DFT results

## monoclinic hafnia (P21/c), magnesium substituting for hafnium, C1 geometry, q = -2
PBEsol at r2SCAN's lattice results
average Mg–O bond length over 2 bonds to the defect Mg: 2.050 angstrom